Calculated properties

## amorphous ternary oxide containing indium and zinc in a mole ratio of 1 to 2, O atom (bonded to 2 In and 2 Zn; 3.94 Å from the defect) at interstitial H (charge -1; as a hydroxyl; nearest metals Zn at 2.5 Å, Zn at 2.6 Å, Zn at 2.6 Å, In at 2.7 Å and In at 2.7 Å)
HSE06 on r²SCAN geometries results
remark: such values missed their lab check; a learned potential made the glass; it may ionize in a larger cell; metals trap two of the electrons, and in HSE06 such forms are almost never as stable as charge +1; includes a lasting rearrangement of the glass
C_Q (e²qQ/h) of ¹⁷O: -1.11 MHz

## the gas-phase reaction Mo((CH3)3CN)2(N(CH3)2)2 + SiH3OH → Mo((CH3)3CNH)((CH3)3CN)(N(CH3)2)2(OSiH3), second reactant: a molecular model of a lone silanol, in its smallest model; surface modeled: silica
ωB97X-D3(BJ) results
first reactant's Hirshfeld charge on molybdenum: 0.76 e
second reactant's reacting H–O bond length: 0.96 Å
BO_Mayer(H–O) of the reacting bond in reactant 2: 0.94